Computed values

Task: estimate the r2SCAN+rVV10 result for Cl30 Cs7 I1 Th6 (No. 148).
Answer: net moment 0.00 μB/atom

Task: estimate the PBE result for uranium silicide (U₄Si₃) (No. 12).
Answer: net moment 0.00 μB/atom

Q: What does r2SCANh give for Li4Br3Cl (Pm)?
A: The net moment is 0.00 μB/atom.

Q: What does r2SCAN+rVV10 give for silver palladium chloride (Ag₂PdCl₆) (No. 225)?
A: The net moment is 0.00 μB/atom.

Q: What does PBE give for CsCoCl₃ (cesium trichlorocobaltate(II)) (No. 194)?
A: The net moment is 0.00 μB/atom.

Q: What does BEEF-vdW give for LaCrO4F (Pnma)?
A: The net moment is 0.00 μB/atom.

Task: estimate the HSE06 result for Be(HCO₃)(OH) (No. 4).
Answer: net moment 0.00 μB/atom

Task: estimate the r2SCAN+rVV10 result for LiSr3Rh (P63/mmc).
Answer: net moment 0.00 μB/atom

Task: estimate the r2SCAN+U result for cobalt chromium oxide (CoCr₅O₉) (No. 147) (remark: the magnetic order is undecided).
Answer: net moment 0.00 μB/atom

Task: estimate the r2SCAN result for titanite-type CaSi2O5 (C2/c).
Answer: net moment 0.00 μB/atom

Q: What does r2SCAN+U give for Ti2O3 (C2/c)?
A: The net moment is 0.00 μB/atom.

Task: estimate the r2SCAN result for thiospinel Co₂MnS₄.
Answer: net moment 0.00 μB/atom

Q: What does r2SCAN give for FeGa (P4/mmm)?
A: The net moment is 0.00 μB/atom.

Task: estimate the PBEsol result for W2Mo2N3 (R3m).
Answer: net moment 0.00 μB/atom

Q: What does r2SCAN+rVV10 give for Mg5Po3Te2 (Cmc21)?
A: The net moment is 0.00 μB/atom.

Q: What does r2SCAN+rVV10 give for K₂TeI₆ (potassium hexaiodotellurate(IV)) (No. 128)?
A: The net moment is 0.00 μB/atom.

Task: estimate the r2SCAN result for copper silver gold silicide (Cu₃Ag₂AuSi) (No. 166).
Answer: net moment 0.00 μB/atom

Q: What does r2SCAN give for the La-Gd-Ni compound La₂GdNi₆ (No. 164)?
A: The net moment is 0.79 μB/atom.

Task: estimate the PBE result for Lu2Ni7 (R-3m).
Answer: net moment 0.16 μB/atom

Q: What does r2SCAN give for vanadium iridium phosphide (VIrP) (No. 62)?
A: The net moment is 0.00 μB/atom.

Task: estimate the r2SCAN result for B4 C4 Gd1 Sc1 (No. 83).
Answer: net moment 0.00 μB/atom

Q: What does r2SCAN give for Bi1 Cs1 O6 Te1 (No. 149)?
A: The net moment is 0.00 μB/atom.

Q: What does r2SCAN give for P4 Ru1 Si4 (No. 1)?
A: The net moment is 0.00 μB/atom.

Task: estimate the r2SCAN result for pyrite-type RuS2 (Pa-3).
Answer: net moment 0.00 μB/atom